| compound | symmetry | case | theory | remark | result |
|---|---|---|---|---|---|
| SrAg₂Te₂(112̄0) | P3̄m1 | 11.6 Å film | DFT-HSE06 | - | average nearest-neighbour interatomic distance 2.902 Å; film thickness t from the outermost nuclear positions 9.754 Å; minimum nearest-neighbour distance 2.757 Å |
| SrLaO₄(010) | Cm | 10.1 Å film | DFT-r2SCAN | - | average nearest-neighbour interatomic distance 1.984 Å; film thickness t from the outermost nuclear positions 8.269 Å; minimum nearest-neighbour distance 1.344 Å |
| Pt₆Al₅In₃Si | R3 | - | AM05 | - | enthalpy of formation -0.6 eV/atom |
| Mn₂Fe₃Pd₃Ni₂(110) | P4mm | 7.6 Å film | DFT-r2SCAN | not the ground state | magnetization M 2.0 μB/atom |
| RhBi4 | P4/nbm | (110) surface, 13.3 Å film | MACE-MPA-0 (machine-learned potential) | - | E_surf 0.5 J m-2 |
| Nb3Ag2 | I4/mmm | (110) surface, 7.1 Å film | DFT-PBEsol | - | E_vac − EF 4.5 eV |
| In₂Al₂NP₃ | P3m1 | neutral N on the P site (NP) (next to 4 Al), 32-atom cell, from the pure elements | DFT (LDA) | doubtful: it includes the strain energy of another functional's geometry | formation energy E_f -0.1 eV |
| TiRuPtAl | P4mm | - | DFT-r2SCAN | - | enthalpy of formation -1.0 eV/atom |
| Cd2HgTe3 | P3m1 | Mg substituting for Cd (site 4 of 4), 1 in 12 | HISS | - | calculated largest Eg near the Fermi energy 1.148 eV; calculated energy gap between occupied and unoccupied states 1.148 eV |
| CsRbBi2S4 | C2 | (100) surface, 19.6 Å film | DFT-r2SCAN | - | average nearest-neighbour interatomic distance 2.747 Å; film thickness t from the outermost nuclear positions 18.39 Å; minimum nearest-neighbour distance 2.533 Å |
| W₇Ni₆ | R3̄m | - | r2SCAN+rVV10 | - | enthalpy of formation 0.0 eV/atom |
| MgHfBi | Fmmm | - | LAK | - | calculated electronic band gap 0.0 eV |
| Ni₂SiO₄ | Fd3̄m | Cd incorporated on the Ni sublattice (CdNi), 1 in 8 | HISS | - | calculated largest Eg near the Fermi energy 5.741 eV; calculated energy gap between occupied and unoccupied states 5.741 eV; net spin magnetisation per cell 14 Bohr magnetons; largest atomic spin magnetic moment 1.774 Bohr magnetons |
| ScIn₃GaN₅(100) | Imm2 | 6.9 Å film | DFT-HSE06 | doubtful: the cells may differ in a second way, such as a distortion that only some of them made, so their differences needn't come from the stated change | calculated electronic band gap 1.4 eV |
| MgLaPd₂Ge₂(101̄0) | P3̄m1 | 15.0 Å film | DFT-PBEsol | - | E_vac − EF 4.5 eV |
| Ti₃Ni₄ | R3̄ | Zr incorporated on the Ni sublattice (ZrNi) (8-fold site), 12.5% Zr | DFT-r2SCAN | - | average DOS within approximately ±0.4 eV of the Fermi level 0.972 states/eV per atom |